## ordered Sn₀.₅Ge₀.₅Se [Pmc2₁, No. 26], atomically thin sheet, 2 layers
rev-vdW-DF2 results
remark: doubtful
IP: 4.94 eV

## gray tin (Sn), (111) facet, 7.6 Å film, hydrogen-capped
PBEsol results
IP: 4.67 eV

## fluorite CdF₂(111) surface, 9.5 Å film
PBEsol+D3(BJ) results
remark: doubtful: it includes the strain energy of another functional's geometry
γ_surf: 0.64 J/m²

## ordered MgS₀.₆Se₀.₄(112̄0) surface [R3m, No. 160], 8.2 Å film
PBE+D3(BJ) results
remark: doubtful: it includes the strain energy of another functional's geometry
γ_surf: 0.70 J/m²

## MgAg2 [Cmcm], (001) surface, 9.5 Å film
PBEsol results
γ_surf: 0.93 J/m²

## AlGaN2 [P3m1], (11-20) surface, 4.8 Å film
PBE results
IP: 5.44 eV

## ZrTe₂ [P3̄m1, No. 164], atomically thin sheet, 1 layer
PBE+D3(BJ) results
cleavage energy: 0.56 J/m²

## CuPt-ordered In2PAs [R3m], neutral P interstitial, 28-atom cell
PBEsol results
calculated energy gap between occupied and unoccupied states: 0.000 eV

## CaMgSi(010) surface [Pnma, No. 62], 6.6 Å film
PBEsol results
IP: 3.73 eV

## WTi₃C₄(112̄0) surface [R3̄m, No. 166], 4.6 Å film
PBEsol results
work function Φ: 3.89 eV

## CdGeSe2 [R3m], sheet, 1 layer
rev-vdW-DF2 results
remark: doubtful
EA: 5.72 eV

## Co₂C(001) surface [Pnnm, No. 58], 5.7 Å film
PBE results
work function Φ: 5.10 eV